DFT results

A (21-32)-oriented surface of trigonal Sn₃Te₂Se [#164] was studied in r2SCAN+rVV10, where its surface energy equals 0.35 J/m².
A (35-81)-oriented surface of rhombohedral W₆Mo [#148] was studied in r2SCAN meta-GGA, where its surface energy equals 3.63 J/m².
Within r2SCAN+rVV10, a (0001)-oriented surface of hexagonal CaZn₅ [#191] is found to have a surface energy of 1.38 J/m².
A (100)-oriented surface of triclinic RbCdGeAs₂ [#2] was studied in r2SCAN meta-GGA, where its surface energy equals 0.27 J/m².
A (112)-oriented surface of tetragonal SrPt₂InGe [#129] was studied in r2SCAN meta-GGA, where its surface energy equals 0.83 J/m².
Within r2SCAN meta-GGA, a (21-30)-oriented surface of hexagonal Ba₆SnSbN₂ [#187] is found to have a surface energy of 0.50 J/m².
Within r2SCAN meta-GGA, a (001)-oriented surface of orthorhombic NdZrIr [#62] is found to have a surface energy of 1.24 J/m².
A (114)-oriented surface of tetragonal NdCu₉Sn₄ [#140] was studied in r2SCAN meta-GGA, where its surface energy equals 1.05 J/m².